Calculated properties

With r2SCAN+rVV10, we obtain for the Ti_Mo defect in freestanding single-layer 2H-MoS2 at −2% biaxial strain (remark: such values missed their lab check) a trap level E_t − E_v (+/0) of -0.16 eV, a trap depth E_c − E_t (+/0) of 2.19 eV, a defect level ε(+1/0) with respect to the vacuum level of -6.27 eV, a trap level E_t − E_v (0/−) of 0.72 eV, a trap depth E_c − E_t (0/−) of 1.31 eV and a defect level ε(0/-1) with respect to the vacuum level of -5.39 eV.